DFT results

Q: What does r2SCAN give for Zr6CuTe2 (P-62m)?
A: The E<sub>form</sub> is -0.60 eV per atom.

Q: What does r²SCAN+SOC give for the (010) surface of Ti<sub>2</sub>IrSi<sub>2</sub> (C2/m) (3.9 Å thick)?
A: The workfunction is 4.53 eV.

Q: What does r2SCAN give for the (11-20) surface of PtPd<sub>3</sub> (P-6m2) (4.1 Å thick)?
A: The surface energy per unit area is 1.89 J m⁻².

Q: What does HSE06 give for vanadium on the silver site in chalcopyrite AgAlTe<sub>2</sub> (1 out of 8)?
A: The substitutional energy is 0.38 eV.

Q: What does r2SCAN give for monoclinic Tl2ScLaSe4 (P2/m, No. 10)?
A: The unit-cell edge length a is 7.274 Å, the unit cell dimension b is 4.189 Å and the c-axis lattice parameter is 8.058 Å.

Task: estimate the r2SCAN result for a neutral tin-on-indium antisite defect (Sn<sub>In</sub>) (site 1 of 3) in Sr<sub>2</sub>Ag<sub>3</sub>In<sub>4</sub>Sn (P-4m2) (30-site supercell).
Answer: electronic density of states near the Fermi level (within about 0.4 eV) 0.368 states/eV per atom

Task: estimate the HSE06 result for gallium on the mercury site (Ga<sub>Hg</sub>) (site 1 of 2) in BeHg<sub>6</sub>Te<sub>7</sub> (R3) (1 out of 12) (remark: doubtful: it includes the strain energy of another functional's geometry).
Answer: substitutional energy 0.52 eV

Q: What does r2SCAN give for a neutral magnesium-site vacancy (V<sub>Mg</sub>) (site 2 of 3) in MgCdS<sub>2</sub> (P3m1) (48-site supercell, all Δμ = 0 relative to the elemental phases)?
A: The energy of formation is 6.53 eV.

Task: estimate the rigid-ion Morse (force field) result for Sr2Zn3O5 (Immm).
Answer: Hill shear modulus 57.80 GPa, E<sub>VRH</sub> 148.1 GPa, isotropic Poisson ratio (VRH) 0.281, longitudinal acoustic velocity (polycrystalline average) 5.690 km/s, transverse acoustic velocity v<sub>T</sub> in polycrystalline form 3.140 km/s and elastic-constant Debye temperature T<sub>D</sub> 445.5 K

Q: What does r²SCAN+SOC give for the (110) surface of IrGe<sub>2</sub> (Fm-3m) (8.4 Å thick)?
A: The workfunction is 4.76 eV.

Q: What does HSE06 give for the (110) surface of NbRhCuIn (F-43m) (4.4 Å thick) (remark: doubtful)?
A: The workfunction is 4.23 eV.

Q: What does r2SCAN give for the (110) surface of HfPd<sub>4</sub>Zn<sub>5</sub> (P4/mmm) (4.4 Å thick)?
A: The electronic density of states near the Fermi level (within about 0.2 eV) is 0.540 states/eV per atom.

Q: What does LDA give for the (001) surface of Tl<sub>2</sub>ZrBr<sub>6</sub> (C2/m) (12.2 Å thick)?
A: The surface energy per unit area is 0.12 J m⁻².

Q: What does vdW-DF-C09 give for VMn<sub>3</sub>Te<sub>8</sub> (R-3m)?
A: The magnetic moment is 0.88 μ_B/atom.

Q: What does r2SCAN give for a neutral silver-site vacancy (V<sub>Ag</sub>) (site 1 of 2) in Ag<sub>2</sub>SiTe<sub>3</sub> (P2<sub>1</sub>/c) (24-site supercell, all Δμ = 0 relative to the elemental phases)?
A: The energy of formation is 0.66 eV.

Task: estimate the B3LYP result for a neutral As-on-Ga antisite (site 1 of 3) in Ga3Al4P4As3 (R3m) (42-atom cell).
Answer: calculated largest gap near E<sub>F</sub> 1.254 eV and calculated electronic gap between occupied and empty levels 1.254 eV

Q: What does PBEsol give for Fr2NiCl6 (Fm-3m)?
A: The Hill shear modulus is 5.62 GPa, the E<sub>VRH</sub> is 14.49 GPa, the stiffness matrix element C11 is 17.47 GPa, the stiffness matrix element C12 is 8.43 GPa and the stiffness matrix element C44 is 6.51 GPa.

Q: What does EAM (force field) give for ZrPd<sub>2</sub>Cu (I4/mmm) (remark: doubtful: it relaxed to a cell whose proportions differ from the given one's by over 8%; without LO-TO splitting)?
A: The maximum zone-center phonon frequency (no LO-TO splitting) is 227 cm^-1.

Task: estimate the LDA result for the (100) surface of SrZn<sub>2</sub>AlSi (I4mm) (6.4 Å thick) (remark: doubtful).
Answer: electronic density of states near the Fermi level (within about 0.2 eV) 0.434 states/eV per atom

Q: What does HISS give for Y2SiS (I41/amd)?
A: The volume per atom is 23.2 Å³ per atom.

Q: What does HSE12s give for the (100) surface of RbCuFCl<sub>2</sub> (I4/mcm) (3.6 Å thick)?
A: The calculated VBM–CBM gap is 0.00 eV.

Q: What does HSE06 give for Ti<sub>2</sub>TaBi (P4/mmm)?
A: The electronic density of states near the Fermi level (within about 0.2 eV) is 0.622 states/eV per atom and the average electron speed at the Fermi level is 4.000 10⁵ m/s.

Task: estimate the r2SCAN result for a neutral strontium-on-indium antisite defect (Sr<sub>In</sub>) (next to 11 In and 1 Sr) in SrIn<sub>8</sub> (I4/mmm) (indium-rich, 27 atoms/cell).
Answer: energy of formation 0.32 eV

Task: estimate the HSE06 result for bismuth on the selenium site (Bi<sub>Se</sub>) (next to 1 Cu and 2 Sb) in BaCu<sub>2</sub>Sb<sub>2</sub>Se<sub>6</sub> (P-1) (1 out of 18) (remark: doubtful: it includes the strain energy of another functional's geometry).
Answer: substitutional energy 1.73 eV